DFT results

r2SCAN meta-GGA predicts that Nb3Fe3C in Fd-3m has a total magnetic moment per atom of 0.9 μB per atom.

r2SCAN meta-GGA predicts that SrTl2Sn in P4/mmm has a total magnetic moment per atom of 0.0 μB per atom.

r2SCAN meta-GGA gives CuNb4Ti in P4/nmm a total magnetic moment per atom of 0.0 μB per atom.

r2SCAN meta-GGA gives LiPtSnY in F-43m a total magnetic moment per atom of 0.0 μB per atom.

r²SCAN+rVV10 gives AcBr3 in Cmcm a total magnetic moment per atom of 0.0 μB per atom.

r2SCAN meta-GGA predicts that Li4ScAl3 in Im-3m has a total magnetic moment per atom of 0.0 μB per atom.

r²SCAN+rVV10 predicts that Li3TlN in P3m1 has a total magnetic moment per atom of 0.0 μB per atom.

r²SCAN+rVV10 gives P2S6Sn in Pnn2 a total magnetic moment per atom of 0.0 μB per atom.

r2SCAN meta-GGA predicts that LiScSe2 in Pmmn has a total magnetic moment per atom of 0.0 μB per atom.

r²SCAN+rVV10 predicts that Br5Mg4Sb in C2/m has a total magnetic moment per atom of 0.0 μB per atom.

r2SCAN meta-GGA predicts that PuNi3-type ThFe3 in R-3m has a total magnetic moment per atom of 1.6 μB per atom. In the lab, it shows a saturation moment per atom of 1.03 μB (PuNi3 type, 0 K).

r2SCAN meta-GGA gives NiAs2O6 in P-31m a total magnetic moment per atom of 0.0 μB per atom.

r²SCAN+rVV10 gives YTe3 in Cmcm a total magnetic moment per atom of 0.0 μB per atom.

r²SCAN+rVV10 predicts that Ba10Br4ClN5 in R-3m has a total magnetic moment per atom of 0.0 μB per atom.

r2SCAN meta-GGA predicts that Ba3Cl3P in Pm-3m has a total magnetic moment per atom of 0.0 μB per atom.

r²SCAN+rVV10 gives BaCs4I6 in Immm a total magnetic moment per atom of 0.0 μB per atom.